Simulation summary

formula, space group, theory, result
TlGaSiO4, P31c, r²SCAN, number of electrons in occupied 6s states per Tl atom 1.9; occupied Tl 6s band centre relative to the VBM -2.30 eV; number of electrons in occupied 6p states per Tl atom 0.4; occupied Tl 6p band centre relative to the VBM -2.33 eV; number of electrons in occupied 4s states per Ga atom 0.4; occupied Ga 4s band centre relative to the VBM -6.79 eV
BaIn2Br6, R3, r²SCAN+rVV10, number of electrons in occupied 5p states per Ba atom 6.0; occupied Ba 5p band centre relative to the VBM -12.56 eV; number of electrons in occupied 5s states per In atom 1.4; occupied In 5s band centre relative to the VBM -3.23 eV; number of electrons in occupied 5p states per In atom 1.2; number of electrons in occupied 4p states per Br atom 5.5
Ag-In-Ga compound AgIn2Ga2, Ibam, r²SCAN, number of electrons in occupied 4d states per Ag atom 9.7; occupied Ag 4d band centre relative to EF -5.57 eV; number of electrons in occupied 5s states per In atom 1.1; occupied In 5s band centre relative to EF -5.25 eV; number of electrons in occupied 5p states per In atom 1.8; occupied In 5p band centre relative to EF -3.54 eV
calcium bismuth sulfide Ca4BiS2, Cmcm, HSE, calculated energy gap 0.7 eV
Rb3ZnB5O10, P21/c, r²SCAN, number of electrons in occupied 2p states per O atom 5.0; occupied O 2p band centre relative to the VBM -2.75 eV
Zr-Mo-Ru compound Zr5MoRu4, P4/mmm, r²SCAN, "mean ε2 over 800–2500 nm (interband only, no Drude term) 31"
rubidium barium uranium selenide Rb2BaUSe4, P2/m, r²SCAN+rVV10, electron effective mass m* 2.90 m_e
Sc-Zn-Ga compound ScZnGa6, Cmmm, r²SCAN, resistivity–mean free path product along the worst axis 14.3 ×10⁻¹⁶ Ω m²
yttrium magnesium indium carbide Y2MgInC, P4/mmm, r²SCAN, imaginary part of the interband dielectric function at 3 eV 13; imaginary part of the interband dielectric function at 5 eV 6.1
Cs2Gd2Se3S, P3m1, r²SCAN+rVV10, energy above the hull (EAH) 3 meV atom⁻¹; crystal binding energy relative to isolated atoms 4.71 eV per atom; density 5.57 g cm⁻³
Fr2Ga2SeS3, P1, r²SCAN+rVV10, average volume per atom 32 Å3/atom
U2Os2Zn, Immm, r²SCAN, U-site μ_spin magnitude (incl. SOC) 1.00 μB; Os-site μ_spin magnitude (incl. SOC) 0.21 μB; total spin moment M_spin with spin–orbit coupling (SOC) 2.05 μB per formula unit
PbSnO3, Fd-3m, r²SCAN, colour parameter L* 47; CIE 1976 a* coordinate -2; CIE 1976 b* coordinate -2; chroma C* 2
AuTeSe, P2/c, r²SCAN+rVV10, average volume per atom 25 Å3/atom
LaRhPd4, Cmmm, r²SCAN, "spectral width of the hyperbolic regime 0.00 eV; mean ε2 over 800–2500 nm (interband only, no Drude term) 36"
lanthanum yttrium rhodium germanide La2YRh4Ge3, P-4m2, r²SCAN, reflectance at a wavelength of 450 nm 44 %; reflectance at a wavelength of 550 nm 51 %; reflectance at a wavelength of 633 nm 47 %; reflectance at a wavelength of 650 nm 46 %